{"compound": "N4 O1 Ti8", "space_group": "P-4m2, #115", "system": "neutral N self-interstitial (N_i), 26-atom supercell, referenced to the pure elements", "method": "SCAN", "remark": "doubtful: it includes the strain energy of another functional's geometry", "E_f [eV]": -3.76}
{"compound": "Co4 Nb1 W1", "space_group": "P-3m1, #164", "system": "Zr substitutional on Nb (ZrNb), substituted fraction x = 1/6", "method": "HISS", "electronic DOS in a window of about ±0.4 eV centered on the Fermi energy [states/eV per atom]": 0.709}
{"compound": "Ge1 Pt2 Si1 Zr2", "space_group": "R3m, #160", "method": "MACE-MPA-0 (machine-learned potential)", "c44 [GPa]": 55.12, "Voigt-Reuss-Hill Poisson ratio ν_VRH": 0.346, "polycrystalline longitudinal sound velocity [km/s]": 5.141, "speed of sound (shear waves, polycrystal) [km/s]": 2.495, "θD from elastic constants [K]": 310.2}
{"compound": "Ca3 Sn5", "space_group": "Cmcm, #63", "method": "SevenNet-0 (machine-learned potential)", "θD from elastic constants [K]": 111.5}
{"compound": "Fe1 Nb2 O6", "space_group": "C2/m, #12", "method": "GGA-PBEsol", "magnetization M [μ_B/atom]": 0.44}
{"compound": "Ag2 Si2 Tb1", "space_group": "I4/mmm, #139", "system": "(100) face, slab thickness = 4.1 Å", "method": "HSE", "electronic DOS in a window of about ±0.2 eV centered on the Fermi energy [states/eV per atom]": 0.208, "near-EF spin polarization [%]": -0.99, "max. atomic spin moment ms [Bohr magnetons]": 6.061}
{"compound": "O6 Ru2 Sr1", "space_group": "P-31m, #162", "system": "(11-20) face, slab thickness = 5.2 Å", "method": "HSEsol", "E_vac − E_CBM [eV]": 5.01}
{"compound": "F4 Fr5 H1", "space_group": "I4/m, #87", "method": "r²SCAN", "effective mass of electrons [m_0]": 0.60}